Calculated properties

Calculations on TaCoRuIr (Pmmm) with DFT (r2SCAN) yield a closest Co–Ir contact distance of 2.68 Å and a closest Ta–Ru contact distance of 2.68 Å. Calculations on La2NiZn3Ga4 (P-4m2) with DFT (r2SCAN) yield a closest Ni–Ga contact distance of 2.47 Å, a closest Zn–Ga contact distance of 2.47 Å and a closest La–Zn contact distance of 3.28 Å.